DFT results

compound; case; functional; remark; net Ru atom uptake per ALD cycle at 300 °C [atoms/nm²]
thermal Ru ALD on Ru(0001) (Ru(acac)3 + HCOOH); doses: 10 Pa for 2 s then 100 Pa for 10 s, with 5 s purges, acac: acetylacetonate; a mean-field microkinetic model on optB88-vdW//rev-vdW-DF2 (worse than guessing on published processes); "this model missed its lab check; the model has no sink for the precursor's carbon, so any that stays limits growth; self-limited growth, with solid C favoured"; 0.58